Calculated properties

rock-salt germanium(II) sulfide (Fm-3m, cubic) was studied in GGA-PBE, where its computed band-gap energy equals 0.00 eV. In experiments on GeS (orthorhombic), the band gap is 1.6 eV (indirect).
Within revTPSS, an isolated sheet of 2H-tin(IV) sulfide (P-3m1, trigonal) (1 layer thick) is found to have an IP of 6.83 eV. In the lab, SnS2 (P-3m1) shows an ionisation energy of 6.54 eV.
The (010) face of PbTe (lead(II) telluride) (P63/mmc, hexagonal) (d_slab = 15.5 Å) was studied in GGA-PBEsol, where its IP equals 4.55 eV. In experiments on PbTe (Fm-3m), the ionisation energy is 5 eV (photoemission threshold).
Ga2AlP2As (P3m1, trigonal) was studied in GGA-PBE, where its lowest zone-centre optic mode frequency (negative when imaginary) equals 63.29 cm-1.
A sheet of Ta2PdS6 (C2/m) (1 layer) was studied in r²SCAN, where its workfunction equals 5.57 eV.
A neutral silicon vacancy (Vac_Si) (site 2 of 3) in V2Si3C5 (P3m1, trigonal) (40-atom host supercell, chemical potentials taken from the elemental phases) was studied in LDA (remark: doubtful: it includes the strain energy of another functional's geometry), where its energy of formation equals 6.19 eV.
Within LDA, the (11-20) surface of GeSi3 (P3m1) (5.8 Å film, hydrogen-capped) (remark: doubtful: it includes the strain energy of another functional's geometry) is found to have a surface formation energy with respect to the bulk and H2 molecules of 0.080 J m-2.
the SrMg2N2 (11-20) surface (P-3m1, trigonal) (d_slab = 5.5 Å) was studied in GGA-PBE (remark: doubtful: the gap is so narrow that the bands may be crossed or inverted), where its computed smallest direct gap equals 0.163 eV.
HfSnGe2O8 (Cm, monoclinic) was studied in LDA (remark: doubtful: it includes the strain energy of another functional's geometry), where its formation enthalpy equals -2.38 eV atom⁻¹.
Within RPBE, TaNbC2 (P-6m2, hexagonal) is found to have an electronic density of states near the Fermi level (within about 0.2 eV) of 0.812 states/eV per atom and a mean magnitude of the group velocity on the Fermi surface of 3.380 10⁵ m/s.
An isolated sheet of Ga2TeSe (P63mc, hexagonal) (1 layer thick) was studied in PBE+D3(BJ) (remark: doubtful), where its EA equals 3.81 eV.
Within rev-vdW-DF2, a sheet of InSb3Se3Te3 (remark: doubtful) is found to have an EA of 4.91 eV.
the cubic titanium monocarbide (110) surface (d_slab = 4.6 Å) was studied in GGA-PBE, where its workfunction equals 4.03 eV. In experiments on the (110) surface of TiC (Fm-3m), the work function is 3.7 eV ((110) face).
Within GGA-PBEsol, a (110) slab of TaB (tantalum monoboride) (thickness ~11 Å, Hf replacing the outermost Ta atoms) is found to have a computed band-gap energy of 0.00 eV.
the VWSi4 (010) surface (Cmmm, orthorhombic) (d_slab = 11.7 Å) was studied in MACE-MPA-0 (machine-learned potential), where its specific surface energy equals 1.89 J m-2.
Within GGA-PBEsol, the (001) surface of NiAl (P213) (11.6 Å film) is found to have an electronic density of states near the Fermi level (within about 0.2 eV) of 0.333 states/eV per atom.